Compound	Space group	Functional	Remark	Result
PdLaGe	#187	r²SCAN	-	V/N 22.6 Å³/atom
RhNbTa$_{14}$	#65	r²SCAN	metallic, and in good metals electrons carry most of the heat	bulk-to-shear modulus ratio 3.21; compressional wave velocity 4.27 km s⁻¹; transverse elastic wave velocity v$_{t}$ 2.01 km s⁻¹; average speed of sound 2.26 km s⁻¹; θ$_{D}$ 258 K; minimal lattice thermal conductivity (k$_{min}$) 0.68 W/mK
Na4V2O7	C2/m	r²SCAN+SOC	-	VB spin splitting 0.00 meV; k-linear spin-splitting coefficient of the valence band 0.00 eV Å; conduction-band spin splitting 0.00 meV; spin-splitting parameter α of the conduction band 0.00 eV Å
C6H8N12Zn	P-1	r²SCAN+rVV10	-	bulk modulus B 17 GPa